Calculated properties

Ba1 O11 Ti5 (P2_1/c) / r²SCANh / clamped-ion dielectric permittivity ε(∞) 5.07
Cs1 O8 Te3 Y1 (R-3), at the r²SCAN equilibrium geometry / B3LYP / calculated direct band gap 5.15 eV
ScAg2 (I4/mmm) / PBEsol / average volume per atom 18 Å3/atom
chalcopyrite CuGaTe2 (I-42d) / vdW-DF3-opt2 / average volume per atom 28 Å3/atom